Computed values

CaNiO2 (space group P4/mmm)
functional: HSE06
maximum local spin moment: 0.001 Bohr magnetons

SnMnNa2Se4 (space group I-4), under uniaxial strain of +2.4% in the [001] direction
functional: HSE06
maximum local spin moment: 4.412 Bohr magnetons